DFT results

| Crystal | System | Method | Remark | Spacing between cation layers 1 and 2 (counted from the surface, mean of both faces) [Å] |
|---|---|---|---|---|
| isolated slab with 2 metal-atom layers built from bulk non-polar Pbcn ZrO2 in the (110) orientation | indexed on a 5.0 × 5.6 × 5.2 Å cell, bare, held to its symmetry | r2SCAN+rVV10 | not checked against measurements; the Pbcn crystal isn't quite a minimum; keeps its phase only while its symmetry is held | 3.724 |